Computed values

Task: estimate the ωB97X-D3(BJ) result for gaseous Ti(OH)4⁻ (doublet, anion of: tetrahydroxotitanium).
Answer: center-to-ligand d_min(Ti–O) 1.921 Å, longest centre–ligand distance r_max(Ti–O) 1.940 Å, smallest ∠(O–Ti–O) 101 deg and widest angle at titanium between two Ti–O bonds 116 deg